Computed values

short-circuited Rh(001)/PbTiO3(001)/Rh(001) capacitor with a tetragonal P4mm film, 16 cation planes, TiO2/PbO terminated (bottom/top), fcc Rh electrodes strained to the film, abrupt monodomain model, P pointing toward the top interface
functional: TASK on r2SCAN+rVV10 geometries
remark: the same calculation in HSE06 missed its lab check
electron barrier (interface that the polarization points away from): 1.11 eV
electron barrier (interface that the polarization points toward): 1.03 eV
hole barrier (interface that the polarization points away from): 1.44 eV
hole barrier (interface that the polarization points toward): 1.52 eV

diamond cubic silicon (space group Fd-3m, no. 227), complex of substitutional carbon and substitutional sulfur, total spin moment of 1 μB in the +1 charge state and 0 μB in the 0 charge state
functional: HSE06 + one-dimensional multiphonon theory
remark: from an extrapolated curve; other routes probably dominate; such values missed their lab check badly, and real capture can be far faster
direct multiphonon capture cross-section at 300 K (hole capture at charge 0): 2.2e-16 cm²
direct multiphonon capture cross-section at 150 K (hole capture at charge 0): 1.2e-16 cm²
direct multiphonon capture cross-section at 450 K (hole capture at charge 0): 4.3e-16 cm²
direct multiphonon capture coefficient at 300 K (hole capture at charge 0): 3.4e-09 cm³/s
activation energy of the capture cross-section near 300 K (hole capture at charge 0): 0.04 eV

quartz (silica) (space group P3_221, no. 154), complex of carbon replacing silicon and sodium in an interstitial position, charge 0, spin 1/2, about C1 symmetry, nucleus: Si with 4 O at 1.60 to 1.65 Å, 2.65 Å from the atom with the most spin
functional: HSE06 hybrid DFT
remark: the isotropic part lacks core polarization
isotropic ²⁹Si hyperfine coupling a: -18.1 MHz
axial ²⁹Si hyperfine coupling b (A∥ = a + 2b): -2.02 MHz

β-Si3N4 (0001) surface without adsorbates, surface Si atom (bonded to 3 N, and to N of the adsorbate; 0.2 Å below the adsorbate-free surface's top heavy atom; Si-N 1.63 to 1.78 Å, Si-adsorbate N 1.86 Å) beside intact adsorbed SiH2(NHtBu)2, areal coverage of 0.67 per square nanometer
functional: PBEsol ΔSCF on r2SCAN+rVV10 geometries
remark: its lab check passed, but had no case like this; the surface is metastable, as it has a lower form; partly dissociated, with a bond stretched by over 18%; at best metastable, as a reacted form is lower
core-level Si 2p3/2 binding energy (from the vacuum level of the adsorbate-free surface, calibrated to one measured line): 106.64 eV
core-level Si 2p3/2 binding-energy shift (relative to the substrate's own line): -0.08 eV

aqueous equilibrium [MoO(OH)3(H2O)] + HSO4⁻ + H⁺ ⇌ [MoO(SO4)(OH)(H2O)3], ligand, in any protonation state: sulfate
functional: r2SCAN-D4/SMD//B3LYP-D4 with 12 explicit outer waters
remark: not checked against measurements, and ωB97M-V/SMD's mean absolute error on binding constants is 2.5 log units
log10 of the equilibrium constant at 25 °C: 2.8

wurtzite aluminum nitride, complex of boron replacing aluminum and zirconium replacing aluminum, charge -1, Cs symmetry, local vibrational mode: the 2nd highest of 2
functional: r2SCAN meta-GGA
remark: may lie within the host's longitudinal optical band
harmonic wavenumber: 943 cm-1
harmonic wavenumber (¹⁰B in place of ¹¹B at the defect's B): 969 cm-1

LaSi2 (space group I41/amd), randomly placed La vacancies, 6.2 per 100 lattice sites, or 19% of the La sites, atoms at rest, averaged over directions
functional: PBEsol + Kubo-Greenwood
remark: from only two cells
residual resistivity: 55.0 μΩ cm
residual resistivity per defect concentration: 8.8 μΩ cm per % of sites

amorphous GaZnO_x (Ga/Zn = 1/5), Zn atom (bonded to 4 O at 1.94 to 2.07 Å), defect-free, melt-quenched sample 3
functional: r2SCAN with semicore states
remark: such values missed their lab check; a learned potential made the glass
quadrupole coupling C_Q of ⁶⁷Zn: 34.6 MHz

fluorinated (-111)-oriented slab of monoclinic HfO2 with 18.3 × 10¹⁴ fluorine atoms per cm², ligand transfer F* + SnCl2 → Cl* + SnFCl, which hands Cl to a top Hf atom (originally bonded to 5 F and 3 O), 1.31 nm² supercell
functional: r2SCAN+rVV10
remark: the product has a lower form; the starting site has a lower form; the surface is metastable, as it has a lower form
length of the new Cl-Hf bond in the product: 2.55 Å

Ga at the coincidence boundary between Ru (0001) and trigonal α-quartz SiO2 (0001) terminated by O, solute coverage 1 atom per 0.82 nm², 13:4 coincidence cell, 13.9° rotation, SiO2 strained -0.9% and -0.9%
functional: r2SCAN meta-GGA
remark: this method missed its lab check; an idealized interface, with no sites tried inside the SiO2; the fracture surfaces are metastable; the bare oxygen-rich face may have a lower form
Rice-Wang change in the work of separation per solute atom (negative if embrittling) (solute on the Ru fracture surface): -0.31 eV
change in the work of separation per area (solute on the Ru fracture surface): -0.06 J/m²

amorphous InZnO_x (In/Zn = 1/5), Zn atom (with a share of the trapped electrons; neighbours O at 1.96, 1.98 and 1.99 Å; nearest metal Zn at 2.34 Å; 4.86 Å from the defect) at interstitial H (charge -1; as a hydroxyl; nearest metals Zn at 2.3 Å, Zn at 2.3 Å, Zn at 2.6 Å, In at 2.6 Å and In at 2.6 Å)
functional: HSE06 on r2SCAN geometries
remark: such values missed their lab check; a learned potential made the glass; metals trap two of the electrons, and in HSE06 such forms are almost never as stable as charge +1
quadrupole coupling C_Q of ⁶⁷Zn: 9.7 MHz
field-gradient asymmetry η: 0.89

Zn-W co-doped m-Hf0.5Zr0.5O2 (P21/c), 6.25 cat% Zn and 6.25 cat% W, no applied stress, one SQS realization with cell contents Hf14Zr14Zn2W2O64
functional: DFT-LDA
remark: not checked against measurements
energy relative to the polar Pca21 phase: -38.7 meV per formula unit

aqueous conversion of [Ga(C2H8N2)3]³⁺ (octahedral, singlet, ligand bound by 6 amine N) to [Ga(C2H8N2)2(C2H9N2)(OH)]³⁺ (octahedral, singlet, ligand bound by 5 amine N, protonated at amine N), balanced by liquid water; ligand, in any protonation state: ethylenediamine
functional: LC-ωPBE-D3(BJ)/SMD//B3LYP-D4 with no outer waters
remark: not checked against measurements
standard Gibbs energy change at 25 °C: 28.8 kJ/mol

4H-silicon carbide (space group P6_3mc, no. 186), complex of phosphorus replacing carbon and titanium replacing silicon, 4H polytype, charge 0, spin 1/2, on the quasi-cubic site of C and the quasi-cubic site of Si, about Cs symmetry, nucleus: C with 4 Si at 1.87 to 1.89 Å, 4.04 Å from the atom with the most spin, mean of 2 alike
functional: HSE06 hybrid DFT
remark: not fully relaxed
principal ¹³C hyperfine value (smallest in size): 13.7 MHz
principal ¹³C hyperfine value (middle in size): 13.9 MHz
principal ¹³C hyperfine value (largest in size): 16.7 MHz
core-polarization part of the isotropic ¹³C hyperfine coupling: -0.58 MHz

cyclo[CH(SiCl3)CHCHCHCH]* → cyclo[CH(SiCl2)CHCHCHCH]* + Cl* step on ZrSi2(021) (Si termination, axes c < a < b)
functional: optB88-vdW//rev-vdW-DF2
remark: not checked against measurements
reaction energy (each species adsorbed separately): -0.68 eV

Ni monomer on monolayer WS2
functional: HSE06+D3(BJ)//r2SCAN+rVV10
remark: the same calculation in r2SCAN+rVV10 missed its lab check on metal adatoms; D3's coefficients switch near this geometry
adsorption energy from the free atom (negative if bound): -2.205 eV

α-gallium oxide (space group R-3c, no. 167), calcium replacing gallium
functional: r2SCAN with HSE06 band edges
remark: a further charge may be stable; this method missed its lab check
highest stable charge: 1 e
lowest stable charge: -1 e

S-adsorbed ZrN(100) (θ = 1.2 S/nm², initially adsorbate-free surface), 0.84 nm² supercell
functional: RPBE//r2SCAN+rVV10
work function: 3.54 eV
change in work function from the unmodified surface: 1.42 eV

TaSi2 (space group P6222), interstitial Cl, under 1 bar each of HCl and H2, if no compound forms
functional: RPBE on rescaled r2SCAN geometries
remark: not checked against measurements
log10 of the solubility in Cl atoms per host atom (100 °C): -107.7
log10 of the solubility in Cl atoms per host atom (400 °C): -61.9
log10 of the solubility in Cl atoms per host atom (800 °C): -40.6

reaction AlH2(acac)* → AlH(acac)* + H* on Al/Ru-terminated RuAl(110), acac: acetylacetonate
functional: RPBE//rev-vdW-DF2
remark: the top lies below the separated reactants or products
activation barrier from the adsorbed reactant: 0.10 eV
energy of the transition state relative to the gas-phase reactant: -2.78 eV

glassy La2Si2O7, reaction La-O + CH3OH → La-OCH3 + H-O of one molecule with one La-O bond, mean from a sample of 2 typical bonds
functional: r2SCAN+rVV10
remark: barely checked against measurements; a learned potential made the glass; probably about 0.2 eV too low, to judge by coupled cluster on molecules; the search is unsure in glasses with a metal; the molecule may have easier ways to react
transition-state energy (relative to the free gas and the empty glass): 1.74 eV

amorphous InZnO_x (In/Zn = 1/2), O atom (bonded to 2 In and 2 Zn; 3.84 Å from the defect) at interstitial H (charge +1; as a hydroxyl; nearest metals In at 2.5 Å, In at 2.5 Å, In at 2.6 Å, In at 2.7 Å and In at 3.5 Å)
functional: r2SCAN meta-GGA
remark: not checked against measurements; a learned potential made the glass; includes a lasting rearrangement of the glass; without the cell's charged background, about 0.2 eV higher per unit of positive charge; with the core hole its sign may differ
initial-state O 1s binding-energy shift (relative to its element's mean in the defect-free film): 0.50 eV
initial-state O 1s binding-energy shift (relative to the same atom without the defect): 0.18 eV

Pca2₁ ZrO2 with 6.25% Sr on cation sites, compensated by vacancies on 3.12% of O sites, εxx = εyy = -2% referred to the polar phase's (111) plane, this phase's own lowest-energy orientation, one SQS realization, Zr30Sr2O62
functional: DFT-LDA
remark: not checked against measurements
energy relative to the polar Pca21 film: 0.0 meV per formula unit

amorphous InGaO_x (In/Ga = 3/1), In atom (bonded to 6 O; 3.40 Å from the defect) at interstitial H (charge +1; as a hydroxyl; nearest metals Ga at 2.4 Å, In at 2.6 Å, In at 2.7 Å, In at 3.4 Å and In at 3.6 Å)
functional: LAK on r2SCAN geometries
remark: such values missed their lab check, which had only other elements; a learned potential made the glass
quadrupole coupling C_Q of ¹¹⁵In: -188 MHz